DFT results

| compound | symmetry | case | theory | remark | result |
|---|---|---|---|---|---|
| Hf12Te3S | P1 | - | SevenNet-l3i5 (machine-learned potential) | - | average volume per atom 21.4 A^3/atom |
| CoCu6 | R-3m | (0001) face, 14.4 Å film | r²SCAN | - | calculated band-gap energy 0.00 eV |
| Mn3Rh | Pm-3m | (111) surface, 8.2 Å film | HSE06 | - | calculated band-gap energy 0.00 eV |
| HfTiMoCo | F-43m | (110) surface, 8.8 Å film | HSE06 | - | calculated band-gap energy 0.00 eV |
| SnZnSe2 | P6_3mc | neutral Vac(Sn), 32-atom cell | r2SCAN+D3(BJ) | - | average displacement of first-nearest-neighbor atoms away from the defect site -0.103 Å; largest displacement of a host atom 0.217 Å |
| Cd5S3Se2 | Cm | (010) face, 8.4 Å film | PBEsol | - | ionisation energy 5.87 eV |
| In5PAs2Sb2 | Imm2 | (100) face, 8.8 Å film | HISS+SOC | - | calculated lowest direct band-gap energy E_dir 1.636 eV |
| BaSrLi2Bi2Te6 | Pm | - | LDA | doubtful: it includes the strain energy of another functional's geometry | ΔH_f -0.89 eV/atom |